compound	symmetry	case	method	remark	result	lab value
Na₃MoO₃N	Pmn2₁, #31	electron transport	HSE06 + SOC	-	Seebeck coefficient at 300 K (doping 1e+18 per cm³) -528 μV/K; Seebeck coefficient at 300 K (doping 1e+19 per cm³) -332 μV/K; Seebeck coefficient at 300 K (doping 1e+20 per cm³) -157 μV/K; Seebeck coefficient at 300 K (doping 1e+21 per cm³) -87 μV/K	-
ZnInGaTe4	I-4	at 600 K	r2SCAN+rVV10	-	frequency below which heat is carried in 100 nm grains (50%) 34 cm-1; frequency below which heat is carried in 100 nm grains (90%) 63 cm-1	-
NaErSe₂	R-3m, #166	absolute temperature 600 K	r²SCAN	-	lattice thermal conductivity 1.6 W/(m K); isotopically pure lattice thermal conductivity 1.6 W/(m K); lattice thermal conductivity in 100 nm grains 1.4 W/(m K); lattice thermal diffusivity 0.97 mm²/s; isochoric heat capacity 1.64 MJ/(m³ K); heat capacity weighted anharmonic linewidth percent of frequency 5.0	-
Li₂CaGeO₄	I-42m, #121	-	r²SCAN	-	highest phonon frequency 819 cm-1; highest longitudinal phonon frequency at gamma 819 cm-1; mean phonon frequency 394 cm-1; Debye temperature of the mean phonon frequency 756 K; widest phonon gap 124 cm-1; zero point energy 73.3 meV/atom	-
cubic perovskite NdAlO3	Pm-3m	-	HSE06	-	electronic permittivity 4.19; refractive index 2.05; birefringence 0.000; reflectance below the gap 0.118; electronic polarisability 6.47 Å³ per formula unit	-
SnGe2As3	C2/m	-	r2SCAN+rVV10	without LO-TO splitting	top optical phonon 286 cm-1	-
Cu₂MnGaSe₄	I-42m, #121	absolute temperature 300 K	r²SCAN	-	frequency below which heat is carried in 100 nm grains (50%) 49 cm-1; frequency below which heat is carried in 100 nm grains (90%) 109 cm-1	-
LaRh(BO₃)₂	R-3, #148	-	r²SCAN	-	highest polar longitudinal frequency 1341 cm-1	-
Ag₂ZnO₄	I4₁/a, #88	electron transport	HSE06 + SOC	-	highest power factor over relaxation time (300 K) 26 ×10¹⁰ W/(m K² s); highest power factor over relaxation time (600 K) 35 ×10¹⁰ W/(m K² s); highest power factor over relaxation time (900 K) 37 ×10¹⁰ W/(m K² s)	-
SmAlO₃	Pnma, #62	-	r²SCAN	without LO-TO splitting	top optical phonon 760 cm-1	-
alpha-Sn	-	-	r²SCAN	-	mean on site force constant (Sn) 127 N/m	-
RuMo2Se4	P-1	holes	HSE06 + SOC	-	Seebeck coefficient at 600 K (doping 1e+18 per cm³) 537 μV/K; Seebeck coefficient at 600 K (doping 1e+19 per cm³) 342 μV/K; Seebeck coefficient at 600 K (doping 1e+20 per cm³) 169 μV/K; Seebeck coefficient at 600 K (doping 1e+21 per cm³) 71 μV/K	-
Sm₂Pd₂Pb	P4/mbm, #127	-	r²SCAN	-	plasma energy (a) 3.5 eV; plasma energy (c) 5.0 eV	-
GdS₂	P2₁/c, #14	-	r²SCAN	-	vibrational free energy (50 K) 35 meV/atom; vibrational free energy (100 K) 32 meV/atom; vibrational free energy (200 K) 15 meV/atom; vibrational free energy (298 K) -12 meV/atom; vibrational free energy (600 K) -139 meV/atom; vibrational free energy (1000 K) -365 meV/atom	-
6H-ZnS	-	-	HSE06	-	electronic permittivity 5.13; refractive index 2.27; birefringence 0.009; reflectance below the gap 0.150; electronic polarisability 5.41 Å³ per formula unit	ZnS (phase not stated): electronic permittivity 5.105; ZnS (wurtzite, P63mc): size of the birefringence 0.02; ZnS (β, F-43m): refractive index 2.36 (single crystal, at 600 nm)
La₂RhCuAs₂O₂	P-4m2, #115	-	r²SCAN	without LO-TO splitting	top optical phonon 408 cm-1	-